Simulation summary

formula & functional & result \\
\hline
cubic TiC(100)/TiSi2(010) (Cmcm) interface & r²SCAN+rVV10 & work of separation 2.85 J/m²; shortest distance across 1.86 Å; contact potential 0.87 eV \\
single-layer WS2/Mg(0001) & r²SCAN+rVV10 & unrelaxed work of separation 0.497 J/m²; spacing 2.738 Å; work function of the contact 3.958 eV; change of vacuum level on adding the sheet 0.390 eV \\